Calculations on ordered ZnTe0.25Se0.75 in P-43m, #215 with PBEsol yield a longitudinal speed of sound in a polycrystal of 4.223 km/s, a transverse speed of sound in a polycrystal of 2.243 km/s and an elastic Debye temperature of 259.6 K.
With PET-MAD-S 1.6 (machine-learned potential), we obtain for rock-salt InSe in Fm-3m a longitudinal speed of sound in a polycrystal of 3.567 km/s, a transverse speed of sound in a polycrystal of 1.853 km/s and an elastic Debye temperature of 210.4 K. Experiment gives InSe (hexagonal) a Debye temperature of 190 K.
Calculations on ordered InAs0.25Sb0.5P0.25 in Pm, #6 with PET-OMat-S+D3(BJ) (machine-learned potential) yield a longitudinal speed of sound in a polycrystal of 3.734 km/s, a transverse speed of sound in a polycrystal of 1.933 km/s and an elastic Debye temperature of 205.1 K.
With PBEsol, we obtain for ordered In0.4Ga0.4Al0.2P in Cm, #8 a longitudinal speed of sound in a polycrystal of 5.666 km/s, a transverse speed of sound in a polycrystal of 3.174 km/s and an elastic Debye temperature of 374.5 K.
With PBE, we obtain for indium antimonide (InSb) (remark: doubtful: the k-mesh, or the interpolation on it, may be too coarse) a longitudinal speed of sound in a polycrystal of 3.252 km/s, a transverse speed of sound in a polycrystal of 1.643 km/s and an elastic Debye temperature of 164.8 K. Experimentally, it has a longitudinal speed of sound of 3.66 km/s (298 K), a transverse speed of sound of 1.91 km/s (293 K) and a Debye temperature of 200 K (calorimetric, limit at 0 K).
Calculations on Al1 Ga3 In2 N6 in P31m, #157 with SevenNet-l3i5 (machine-learned potential) yield a longitudinal speed of sound in a polycrystal of 6.598 km/s, a transverse speed of sound in a polycrystal of 3.584 km/s and an elastic Debye temperature of 508.2 K.
Calculations on Ca3 O1 Si1 in Pm-3m, #221 with MACE-MPA-0 (machine-learned potential) yield a longitudinal speed of sound in a polycrystal of 6.611 km/s, a transverse speed of sound in a polycrystal of 4.003 km/s and an elastic Debye temperature of 472.5 K.
With PET-MAD-S 1.6 (machine-learned potential), we obtain for Al5InPAs5 in Pm a longitudinal speed of sound in a polycrystal of 5.494 km/s, a transverse speed of sound in a polycrystal of 3.111 km/s and an elastic Debye temperature of 360.3 K.